DFT results

At the HSEsol+SOC level, Hf2Mo3Cr in R-3m shows a theoretical energy gap of 0.00 eV.
According to r2SCAN, In3Al2NAs4 in Imm2 (on the lattice of In3Al2NP4) has a density of states N(E) averaged over approximately EF ± 0.2 eV of 0.014 states/eV per atom.
At the r2SCAN level, SrCo2Ge2 in I4/mmm (on the lattice of SrRu2Ge2) shows a density of states N(E) averaged over approximately EF ± 0.2 eV of 0.573 states/eV per atom, a spin polarisation near the Fermi level of -11.88 %, a highest spin moment of any atom of 0.933 Bohr magnetons, a Drude ħω_p (rms average over x, y and z) of 4.007 eV, an ab-plane unscreened plasma frequency of 4.347 eV and a Drude ħω_p (c-axis component) of 3.220 eV.
At the OFR2 level, LaPtGe2Si in I4mm shows a cell volume per atom of 19.3 Å³ per atom.